[PBEsol] WC-type molybdenum mononitride (space group P6̄m2), biaxially strained by -3% in the (101̄0) plane (remark: without LO-TO splitting): maximum zone-center phonon frequency (no LO-TO splitting) = 563 1/cm
[PBEsol] Al₂W₃ (space group C2/m): D(E) averaged from about 0.2 eV below to about 0.2 eV above EF = 0.397 states/eV per atom